Computed values

With PBE0-D3(BJ)//ωB97X-D3(BJ), we obtain for the gas-phase dissociative electron attachment e⁻ + AsCl2(NHtBu) → AsCl(NHtBu) + Cl⁻ (remark: not checked against measurements) a thermochemical threshold energy at 0 K of -0.19 eV. Calculations on electron-induced dipolar dissociation (DD) of an isolated Rh(NH<sub>3</sub>) molecule into [NH<sub>3</sub>]⁺ and Rh⁻ with CCSD(T)//ωB97X-D3(BJ) (remark: not checked against measurements; spin-contaminated; an atom's spin-orbit lowering may be too small) yield a thermochemical threshold energy at 0 K of 9.83 eV. With CCSD(T)//ωB97X-D3(BJ), we obtain for the gas-phase ion-pair formation e⁻ + ZnMeF → ZnMe⁺ + F⁻ + e⁻ (remark: not checked against measurements) a thermochemical threshold energy at 0 K of 9.52 eV. With PBE0-D3(BJ)//ωB97X-D3(BJ), we obtain for CI<sub>2</sub>⁺ formation from gas-phase CFI<sub>2</sub> (e⁻ + CFI<sub>2</sub> → CI<sub>2</sub>⁺ + F + 2e⁻) (remark: not checked against measurements) a thermochemical threshold energy at 0 K of 12.44 eV. With B2GP-PLYP-D3(BJ)//ωB97X-D3(BJ), we obtain for the gas-phase electron-impact dissociative ionization SiF<sub>2</sub>BrI + e⁻ → F⁺ + SiFBrI + 2e⁻ (remark: not checked against measurements) a thermochemical threshold energy at 0 K of 23.82 eV. Calculations on the gas-phase dissociative ionization e⁻ + TeMe(NHMe) → Te(NHMe)⁺ + CH3 + 2 e⁻ with ωB97M-V//ωB97X-D3(BJ) (remark: not checked against measurements; a ground state's spin is unsure; spin-contaminated) yield a thermochemical threshold energy at 0 K of 9.90 eV. Calculations on dissociative electron capture by gaseous GeFBr<sub>3</sub> to give GeFBr<sub>2</sub>⁻ and atomic bromine with ωB97M-V//ωB97X-D3(BJ) (remark: not checked against measurements) yield a thermochemical threshold energy at 0 K of -0.80 eV. Calculations on the gas-phase ion-pair formation e⁻ + GeEtCl3 → GeCl3⁻ + C2H5⁺ + e⁻ with PBE0-D3(BJ)//ωB97X-D3(BJ) (remark: not checked against measurements) yield a thermochemical threshold energy at 0 K of 7.55 eV. With PBE0-D3(BJ)//ωB97X-D3(BJ), we obtain for the gas-phase dissociative ionization e⁻ + SiMe2I → SiMeI + CH3⁺ + 2 e⁻ (remark: not checked against measurements) a thermochemical threshold energy at 0 K of 12.54 eV. Calculations on the gas-phase dissociative electron attachment e⁻ + SiF3(OtBu) → SiF2(OtBu) + F⁻ with r²SCAN-D4//ωB97X-D3(BJ) (remark: not checked against measurements) yield a thermochemical threshold energy at 0 K of 3.59 eV. With B2GP-PLYP-D3(BJ)//ωB97X-D3(BJ), we obtain for the gas-phase dissociative electron attachment e⁻ + BMe2(NCO) → BMe(NCO)⁻ + CH3 (remark: not checked against measurements) a thermochemical threshold energy at 0 K of 3.80 eV. With ωB97M-V//ωB97X-D3(BJ), we obtain for the gas-phase DEA pathway from Ti(SiH<sub>3</sub>)<sub>4</sub> to the fragment anion SiH<sub>3</sub>⁻ and its neutral counterpart Ti(SiH<sub>3</sub>)<sub>3</sub> (remark: not checked against measurements; unsure, as CCSD(T) disagrees) a thermochemical threshold energy at 0 K of 0.12 eV. With CCSD(T)//ωB97X-D3(BJ), we obtain for the gas-phase dissociative ionization e⁻ + InCl(OH)2 → InCl(OH) + OH⁺ + 2 e⁻ (remark: not checked against measurements) a thermochemical threshold energy at 0 K of 16.51 eV. Calculations on the gas-phase dissociative electron attachment e⁻ + GeH2(OMe) → GeH(OMe)⁻ + H with PBE0-D3(BJ)//ωB97X-D3(BJ) (remark: not checked against measurements) yield a thermochemical threshold energy at 0 K of 1.08 eV. Calculations on dissociative electron capture by gaseous CFBr<sub>2</sub>I to give CFBr<sub>2</sub>⁻ and atomic iodine with B2GP-PLYP-D3(BJ)//ωB97X-D3(BJ) (remark: not checked against measurements) yield a thermochemical threshold energy at 0 K of -0.41 eV. With r²SCAN-D4//ωB97X-D3(BJ), we obtain for the gas-phase EI fragmentation pathway B(SH)<sub>3</sub> + e⁻ → [B(SH)<sub>2</sub>]⁺ + SH + 2e⁻ (remark: not checked against measurements) a thermochemical threshold energy at 0 K of 11.19 eV. With PBE0-D3(BJ)//ωB97X-D3(BJ), we obtain for dissociative electron capture by gaseous CFCl<sub>2</sub>I to give CFClI⁻ and atomic chlorine (remark: not checked against measurements) a thermochemical threshold energy at 0 K of 0.91 eV. Calculations on dissociative electron capture by gaseous CF<sub>3</sub>CH<sub>2</sub>I to give CF<sub>3</sub>CH<sub>2</sub>⁻ and atomic iodine (parent molecule: 1,1,1-trifluoro-2-iodoethane) with ωB97M-V//ωB97X-D3(BJ) (remark: not checked against measurements) yield a thermochemical threshold energy at 0 K of 0.78 eV. Calculations on the gas-phase dissociative electron attachment e⁻ + SnCl(NMe2) → SnCl + NMe2⁻ with B2GP-PLYP-D3(BJ)//ωB97X-D3(BJ) (remark: not checked against measurements) yield a thermochemical threshold energy at 0 K of 2.40 eV. With ωB97M-V//ωB97X-D3(BJ), we obtain for the gas-phase dissociative ionization e⁻ + TiCpCl3 → TiCl3⁺ + Cp + 2 e⁻ (remark: not checked against measurements) a thermochemical threshold energy at 0 K of 12.13 eV. Calculations on dissociative electron attachment to gas-phase SnH<sub>2</sub>I yielding H⁻ and SnHI with PBE0-D3(BJ)//ωB97X-D3(BJ) (remark: not checked against measurements) yield a thermochemical threshold energy at 0 K of 1.02 eV. With ωB97M-V//ωB97X-D3(BJ), we obtain for the gas-phase dissociative electron attachment e⁻ + TaCl4(OMe) → TaCl3(OMe)⁻ + Cl (remark: not checked against measurements; far from the other functionals; spin-contaminated) a thermochemical threshold energy at 0 K of 2.18 eV. With B2GP-PLYP-D3(BJ)//ωB97X-D3(BJ), we obtain for the polar dissociation of an isolated ZnCl(NiPr<sub>2</sub>) molecule to Zn(NiPr<sub>2</sub>)⁺ and Cl⁻ by electron impact (remark: not checked against measurements; a ground state's spin is unsure) a thermochemical threshold energy at 0 K of 8.06 eV. Calculations on MoI(g) + e⁻ → Mo⁻(g) + I(g) with ωB97M-V//ωB97X-D3(BJ) (remark: not checked against measurements; includes a large, rough spin-orbit shift) yield a thermochemical threshold energy at 0 K of 1.96 eV. With B2GP-PLYP-D3(BJ)//ωB97X-D3(BJ), we obtain for dissociative electron attachment to gas-phase SbF<sub>2</sub> yielding F⁻ and SbF (remark: not checked against measurements) a thermochemical threshold energy at 0 K of 1.12 eV. With PBE0-D3(BJ)//ωB97X-D3(BJ), we obtain for dissociative electron capture by gaseous RhBr(CO) to give Rh(CO)⁻ and atomic bromine (remark: not checked against measurements) a thermochemical threshold energy at 0 K of 1.72 eV. With r²SCAN-D4//ωB97X-D3(BJ), we obtain for the gas-phase ion-pair formation e⁻ + Si(SiCl3)Cl2 → SiCl2⁺ + SiCl3⁻ + e⁻ (remark: not checked against measurements) a thermochemical threshold energy at 0 K of 8.30 eV. Calculations on the gas-phase dissociative ionization e⁻ + SiH2Cl2 → SiH2Cl + Cl⁺ + 2 e⁻ with ωB97M-V//ωB97X-D3(BJ) (remark: not checked against measurements) yield a thermochemical threshold energy at 0 K of 17.77 eV. Calculations on the gas-phase dissociative ionization e⁻ + PH2(NHMe) → PH(NHMe)⁺ + H + 2 e⁻ with r²SCAN-D4//ωB97X-D3(BJ) (remark: not checked against measurements) yield a thermochemical threshold energy at 0 K of 10.15 eV. Calculations on gas-phase dissociative attachment (e + IrF<sub>3</sub>(NH<sub>2</sub>) → NH<sub>2</sub> + IrF<sub>3</sub>⁻) with PBE0-D3(BJ)//ωB97X-D3(BJ) (remark: not checked against measurements; a ground state's spin is unsure) yield a thermochemical threshold energy at 0 K of 0.36 eV. Calculations on the gas-phase dissociative electron attachment e⁻ + AlMe(Me-amd) → AlMe + Me-amd⁻ (Me-amd: N,N'-dimethylacetamidinato) with B2GP-PLYP-D3(BJ)//ωB97X-D3(BJ) (remark: not checked against measurements) yield a thermochemical threshold energy at 0 K of 1.73 eV. Calculations on the gas-phase ion-pair formation e⁻ + CH3CHF2 → CHF2⁺ + CH3⁻ + e⁻ (parent molecule: 1,1-difluoroethane) with r²SCAN-D4//ωB97X-D3(BJ) (remark: not checked against measurements) yield a thermochemical threshold energy at 0 K of 12.72 eV.